DFT results

compound  symmetry  system  functional  remark  result
AgAl  Pm  -  N12  -  mean density of states in a window of roughly ±0.2 eV centred on EF 0.288 states/eV per atom
VFeF6  R-3  biaxially strained by -1% in the (0001) plane  optB88-vdW  -  mean density of states in a window of roughly ±0.2 eV centred on EF 0.637 states/eV per atom; spin polarisation of the electronic states near the Fermi level -100 %; largest atomic spin magnetic moment 3.857 μB
Zr2AuAl2  P4/mbm  -  r2SCAN+rVV10  -  mean density of states in a window of roughly ±0.2 eV centred on EF 0.314 states/eV per atom
AgPtPd2  P4/mmm  in the MgPtPd2 lattice  HSE06  doubtful  mean density of states in a window of roughly ±0.2 eV centred on EF 0.675 states/eV per atom; Fermi velocity averaged over the Fermi surface 4.152 10⁵ m/s
WRu2Ni  P4/mmm  uniaxial strain ∥ [001]: +1%  r²SCAN  -  mean density of states in a window of roughly ±0.2 eV centred on EF 0.531 states/eV per atom; Fermi velocity averaged over the Fermi surface 4.968 10⁵ m/s; energy relative to the unstrained structure 0.999 meV per atom; tension-positive uniaxial stress 2.382 GPa
HfPt5Al  P4/mmm  -  WC  -  mean density of states in a window of roughly ±0.2 eV centred on EF 0.340 states/eV per atom
LaAg2Al2  I4/mmm  biaxially strained by -0.75% in the (110) plane  r2SCAN+SOC  -  mean density of states in a window of roughly ±0.2 eV centred on EF 0.543 states/eV per atom; energy relative to the unstrained structure 0.797 meV per atom; mean biaxial stress (tension positive) -0.850 GPa
Sc3Pb  P63/mmc  -  HSE06  doubtful: the k-mesh, or the interpolation on it, may be too coarse  mean density of states in a window of roughly ±0.2 eV centred on EF 1.176 states/eV per atom
ZnAg  P4/nmm  -  HSEsol  doubtful: the k-mesh, or the interpolation on it, may be too coarse  mean density of states in a window of roughly ±0.2 eV centred on EF 0.217 states/eV per atom; Fermi velocity averaged over the Fermi surface 13.03 10⁵ m/s
ZrVCu  Imma  in the ZrVIr lattice  BEEF-vdW  -  mean density of states in a window of roughly ±0.2 eV centred on EF 1.529 states/eV per atom; spin polarisation of the electronic states near the Fermi level -4.52 %; largest atomic spin magnetic moment 0.466 μB
SrYAl2  Amm2  in the SrCaAl2 lattice  PBEsol  -  mean density of states in a window of roughly ±0.2 eV centred on EF 0.719 states/eV per atom; Fermi velocity averaged over the Fermi surface 3.251 10⁵ m/s; direction-averaged ωp 2.833 eV; ⟨ρλ⟩ (orientational average) 24.00 10⁻¹⁶ Ω m²
Ni3Co2Cu  P-3m1  on the lattice of Ti3Co2Cu  LDA  -  mean density of states in a window of roughly ±0.2 eV centred on EF 2.358 states/eV per atom; spin polarisation of the electronic states near the Fermi level -84.30 %; largest atomic spin magnetic moment 1.881 μB